First-principles data

[OFR2] TaRh2Ni in P4/mmm: density of states within about 0.2 eV of the Fermi level = 0.846 states/eV per atom, mean Fermi velocity = 2.712 10⁵ m/s
[B1WC] ZnCrF6 in R-3: net magnetic moment = 0.25 μB per atom
[DFT (PBEsol)] RbIO3 in R3m, fixed CsIO3 cell: lowest optical phonon at the zone centre (negative if imaginary) = 56.52 cm⁻¹, mean electronic relative permittivity = 3.430, long-wavelength refractive index (mean over directions) = 1.852, birefringence (extraordinary less ordinary index) = -0.140
[HSE06 hybrid DFT] TiIr3O8 in R-3: computed band gap = 0.00 eV
[DFT (PBEsol)] CsRbS in P42/mmc: bulk modulus = 16 GPa
[HSE06 hybrid DFT] RhAgCu4 in F-43m: Poisson's ratio (Hill average) = 0.328, longitudinal speed of sound in a polycrystal = 4.633 km/s, transverse speed of sound in a polycrystal = 2.343 km/s, elastic Debye temperature = 331.4 K
[HLE17] Ca2BiSbO6 in C2/m (remark: doubtful): hole mass (harmonic mean over directions) = 1.541 m_e
[HSE06 hybrid DFT] Hf2N2S in P6_3/mmc: mean electron effective mass = 0.42 electron masses
[vdW-DF-cx] In2PSb in R3m: volume = 30.1 Å³ per atom
[r2SCAN+D3(BJ)+SOC] Cs2NaRhCl6 in P-3m1: formation energy = -1.79 eV per atom
[r2SCAN meta-GGA] Eu3InO in Pm-3m: net magnetic moment = 4.26 μB per atom
[DFT-LDA] anti-Ruddlesden–Popper Ca4As2O in I4/mmm: volume = 21.4 Å³ per atom